{"formula": "InAl2N3", "sg": "Cc, No. 9", "case": "-0.75% equibiaxial strain in (001)", "xc": "SevenNet-l3i5 (machine-learned potential)", "elastic strain energy [meV per atom]": 1.504, "average in-plane normal stress (+ tensile, − compressive) [GPa]": -2.664}
{"formula": "In3GaAs2Sb2", "sg": "R3m, No. 160", "case": "uniaxial [11-20] strain of +0.5%", "xc": "vdW-DF-cx", "elastic strain energy [meV per atom]": 0.124, "tension-positive uniaxial stress [GPa]": 0.279}
{"formula": "MgCd2", "sg": "C2/m, No. 12", "case": "+2% biaxial strain in (001), no Poisson relaxation", "xc": "MACE-MPA-0 (machine-learned potential)", "elastic strain energy [meV per atom]": 4.332, "average in-plane normal stress (+ tensile, − compressive) [GPa]": 1.498}
{"formula": "cubic BaZrO3", "case": "+2% biaxial strain in (111), no Poisson relaxation", "xc": "MACE-MPA-0 (machine-learned potential)", "elastic strain energy [meV per atom]": 12.77, "average in-plane normal stress (+ tensile, − compressive) [GPa]": 6.326}
{"formula": "MgLa2Ni2", "sg": "P4/mbm, No. 127", "case": "+2% equibiaxial strain in (001)", "xc": "PET-OMAD-S (machine-learned potential)", "elastic strain energy [meV per atom]": 2.331, "average in-plane normal stress (+ tensile, − compressive) [GPa]": 0.927}
{"formula": "MgSnZn2O4", "sg": "P-42m, No. 111", "case": "[001] axis strained by +1.6%, remaining dimensions unchanged", "xc": "PBE+D3", "remark": "doubtful: it includes the strain energy of another functional's geometry", "elastic strain energy [meV per atom]": 0.544}
{"formula": "Mg3ZnO4", "sg": "R-3m, No. 166", "case": "uniaxial [0001] strain of -0.5%", "xc": "SevenNet-0 (machine-learned potential)", "elastic strain energy [meV per atom]": 0.175, "tension-positive uniaxial stress [GPa]": -1.173}
{"formula": "W2MoSi6", "sg": "Fmmm, No. 69", "case": "uniaxial [001] strain of -0.75%", "xc": "MACE-MPA-0 (machine-learned potential)", "elastic strain energy [meV per atom]": 1.321, "tension-positive uniaxial stress [GPa]": -4.171}
{"formula": "InGa2Al2Sb5", "sg": "R3m, No. 160", "case": "+2% equibiaxial strain in (0001)", "xc": "PET-MAD-S 1.6 (machine-learned potential)", "elastic strain energy [meV per atom]": 7.534, "average in-plane normal stress (+ tensile, − compressive) [GPa]": 1.969}
{"formula": "Ge3Si3N8", "sg": "Pm, No. 6", "case": "uniaxial [100] strain of +0.75%", "xc": "PBEsol", "elastic strain energy [meV per atom]": 0.480, "tension-positive uniaxial stress [GPa]": 1.912}
{"formula": "KNbO3", "sg": "P4mm", "case": "+2.25% biaxial strain in the (001) plane, other dimensions held", "xc": "LDA", "elastic strain energy [meV per atom]": 17.94, "average in-plane normal stress (+ tensile, − compressive) [GPa]": 10.14}
{"formula": "alpha-Ti", "sg": "P63/mmc", "case": "+0.5% biaxial strain in the (0001) plane", "xc": "MEAM (force field)", "elastic strain energy [meV per atom]": 0.560, "average in-plane normal stress (+ tensile, − compressive) [GPa]": 1.024}
{"formula": "ZnO", "case": "[0001] axis strained by +2%, remaining dimensions unchanged", "xc": "PET-OMAD-S (machine-learned potential)", "elastic strain energy [meV per atom]": 3.037, "tension-positive uniaxial stress [GPa]": 4.145}
{"formula": "Cu4Cl3Br", "sg": "P3m1, No. 156", "case": "[1-100] axis strained by +2.4%, remaining dimensions unchanged", "xc": "GFN1-xTB (tight binding)", "elastic strain energy [meV per atom]": 2.811, "tension-positive uniaxial stress [GPa]": 1.724}
{"formula": "SnSSe", "sg": "Cc", "case": "+1.6% uniaxial strain along [010]", "xc": "PBEsol", "elastic strain energy [meV per atom]": 0.102, "tension-positive uniaxial stress [GPa]": 0.103}
{"formula": "InGa5As6", "sg": "P3m1, No. 156", "case": "uniaxial [0001] strain of -2%", "xc": "PBEsol", "elastic strain energy [meV per atom]": 3.685, "tension-positive uniaxial stress [GPa]": -2.632}
{"formula": "Nb4S5Se3", "sg": "P3m1", "case": "+2% biaxial strain in the (0001) plane", "xc": "PBE+D3(BJ)", "elastic strain energy [meV per atom]": 10.07, "average in-plane normal stress (+ tensile, − compressive) [GPa]": 4.111}
{"formula": "SiCO4", "sg": "P2", "case": "+3% biaxial strain in the (001) plane", "xc": "PBEsol", "elastic strain energy [meV per atom]": 10.45, "average in-plane normal stress (+ tensile, − compressive) [GPa]": 5.709}
{"formula": "MgV2O4", "sg": "Imma, No. 74", "case": "[100], [001] shear strain component = +1.5%", "xc": "PET-OMat-S (machine-learned potential)", "elastic strain energy [meV per atom]": 0.937, "shear stress τ [GPa]": 1.509}
{"formula": "K5AgSe3", "sg": "P-62m, No. 189", "case": "+0.75% equibiaxial strain in (0001)", "xc": "PBEsol", "elastic strain energy [meV per atom]": 0.583, "average in-plane normal stress (+ tensile, − compressive) [GPa]": 0.374}
{"formula": "Cs2PdI2F4", "sg": "C2/m", "case": "+0.5% uniaxial strain along [010]", "xc": "PBE", "elastic strain energy [meV per atom]": 0.030, "tension-positive uniaxial stress [GPa]": 0.104}
{"formula": "CdHgSSe", "sg": "R3m, No. 160", "case": "-3% biaxial strain in (0001), no Poisson relaxation", "xc": "Stillinger-Weber (force field)", "elastic strain energy [meV per atom]": 22.09, "average in-plane normal stress (+ tensile, − compressive) [GPa]": -4.709}
{"formula": "FeCo2Ni", "sg": "C2/m, No. 12", "case": "uniaxial [010] strain of +1.5%", "xc": "EAM (force field)", "elastic strain energy [meV per atom]": 1.027, "tension-positive uniaxial stress [GPa]": 1.897}
{"formula": "In3AlAs4", "sg": "R3m", "case": "+1.5% biaxial strain in the (0001) plane", "xc": "PBEsol", "elastic strain energy [meV per atom]": 4.573, "average in-plane normal stress (+ tensile, − compressive) [GPa]": 1.747}